DFT (r2SCAN) run on δ′-NbN (P6_3/mmc) finished: occupation n_4d per Nb atom = 3.5, centroid of the occupied Nb 4d PDOS (E_F = 0) = -4.10 eV, occupation n_2p per N atom = 4.1, centroid of the occupied N 2p PDOS (E_F = 0) = -5.82 eV